Calculations on vacant O site in amorphous In–Ga–Zn oxide (In:Ga:Zn = 2:1:2) (Fermi level at the conduction band minimum, against ½O2) with HSE06 (relaxed in HSE06) (remark: a learned potential made the glass; not checked against measurements) yield a standard deviation over samples of the formation energy at the most stable site (charge +2) of 0.20 eV. Calculations on the ligand transfer F* + SiCl4 → Cl* + SiFCl3, which hands Cl to a top Sc atom (originally bonded to 6 F) on ScF3(100) at its sixfold site (1.62 nm² cell) with transition-state theory on ωB97M-V//r2SCAN+rVV10 (remark: r2SCAN+rVV10 missed its lab check on barriers) yield a log10 of the rate of crossing the barrier in s⁻¹ (from the gas at 1 Torr, per free site, 150 °C) of 4.4, a log10 of the rate of crossing the barrier in s⁻¹ (from the gas at 1 Torr, per free site, 250 °C) of 3.7, a log10 of the rate of crossing the barrier in s⁻¹ (from the gas at 1 Torr, per free site, 350 °C) of 3.2, a log10 of the rate constant of crossing the barrier in s⁻¹ (from the adsorbed state, 150 °C) of 8.5, a log10 of the rate constant of crossing the barrier in s⁻¹ (from the adsorbed state, 250 °C) of 9.1 and a log10 of the rate constant of crossing the barrier in s⁻¹ (from the adsorbed state, 350 °C) of 9.5. With RPBE, we obtain for a 3-atom platinum cluster adsorbed on θ-TaN(0001) whose next N sites are all filled by NH (lowest form found, unreacted with the surface) (remark: the same calculation in r2SCAN+rVV10 missed its lab check; another search's cluster is lower in this method; rests on an intact structure that is metastable against reacting with the surface; an idealized termination) a binding energy per atom against isolated adatoms (positive if bound) of 1.50 eV, an energy to detach one atom as an isolated adatom of 2.40 eV, an energy per atom relative to the bulk metal of 2.16 eV and a binding energy per atom against free atoms (positive if bound) of 2.66 eV. Calculations on the elementary step Ni(CO)₄* ⟶ Ni(CO)₃* + CO* on NiSi₂(111) (Si termination) precovered with 5.2 CO/nm² (1.15 nm² cell) with harmonic transition-state theory on optB88-vdW//rev-vdW-DF2 (remark: the same calculation in rev-vdW-DF2 missed its lab check on clean surfaces' barriers; the surface itself rearranges; any barrier to entering the layer is left out; may be too fast, as any rise to the separated fragments isn't counted) yield a log10 of the reaction probability per collision from the gas (300 °C, if the layer doesn't block it) of -3.5. With HSE06-D3(BJ)//r2SCAN+rVV10, we obtain for the etch reaction NiF2(s) + 2 Hhfac(g) → Ni(hfac)2(g) + 2 HF(g) of bulk crystalline NiF₂ [P42/mnm] (remark: only r2SCAN+rVV10 has a lab check's verdict; a structure isn't fully relaxed; another spin state is close in energy) an overall reaction energy per atom removed of 1.55 eV. Calculations on a single Pt adatom on Mg(0001) with transition-state theory on PBEsol (remark: the same calculation in r2SCAN+rVV10 missed its lab check on barriers; the adatom is metastable, as it's lower once it enters or rearranges the surface; the prefactor is assumed, and may be tenfold off) yield a rate per path of hopping in the easiest direction (25 °C) of 1.1e+09 s⁻¹, a rate per path of hopping in the easiest direction (100 °C) of 8.1e+09 s⁻¹, a rate per path of hopping in the easiest direction (250 °C) of 8.1e+10 s⁻¹ and a rate per path of hopping in the easiest direction (400 °C) of 3.1e+11 s⁻¹. With rev-vdW-DF2, we obtain for the surface reaction Si₂H₆(ads) → SiH₃SiH₂(ads) + H(ads) on Co/Si-terminated CoSi(100) initially covered with CH₂CHCH₂ at 3.4 per nm² (1.17 nm² cell) (remark: not checked against measurements; the layer rearranges into a higher form than its reference, and a lower one may exist; an adsorbed state may be short-lived; it may split as it lands) a reaction energy (each species adsorbed separately) of 0.06 eV. With r2SCAN molecular dynamics, we obtain for one impact of a neutral 25 eV Ne atom on single layer of MoS₂ (incident along the normal, aimed at a point 0.1 Å from the highest Mo atom, on a line that passes 1.77 Å from S at the top and 1.80 Å from S at the top, slab at 0 K, depths below the host's highest atom, negative above it) (remark: one trajectory, not a mean) a depth of the projectile (at 0.8 fs) of -2.72 Å, a depth of the projectile (at 5 fs) of -2.07 Å, a depth of the projectile (at 9.3 fs) of -1.42 Å, a depth of the projectile (at 13.8 fs) of -0.78 Å, a depth of the projectile (at 19.2 fs) of -0.15 Å and a depth of the projectile (at 24.5 fs) of 0.17 Å.